| Compound | Case | Method | Remark | Franck–Condon level for 0 → -1 above the valence band top of 4H-SiC [eV] | Franck-Condon relaxation energy in charge state -1 after the vertical transition from 0 [eV] | Franck–Condon level for -1 → 0 above the valence band top of 4H-SiC [eV] | Franck-Condon relaxation energy in charge state 0 after the vertical transition from -1 [eV] | ΔQ = (Σ mi ΔR_i²)^½ between charge states 0 and -1 [amu^½ Å] |
|---|---|---|---|---|---|---|---|---|
| H_i defect near the interface of nitrided SiO₂ on the (112̄0) face of 4H-SiC | z = 1.4 Å into a-SiO₂ (z = 0 at interface 1), nearest bonded atoms 1 N at q = +1 and 1 Si at q = -1 | HSE06 hybrid DFT | one site in one model; a metastable level; the H stays a proton, with its electrons on the stack's own atoms; this method missed its lab check; includes rebonding | 3.56 | 1.81 | -0.18 | 1.93 | 8.0 |